compound, space group, case, method, E_vac − E_CBM [eV]
In₂PAs, Cm, "(010) facet, d_slab = 4.2 Å", HSE, 3.33
SrPb4Se5, Immm, "(010) surface, 12.2 Å film", HSE, 2.99
ZrHfS₂Se₂, P2₁/m, "isolated sheet, number of layers: 1", HISS, 5.01
InGaAl2P2Sb2, Cm, "(010) surface, 4.1 Å film", PBEsol+D3(BJ), 3.57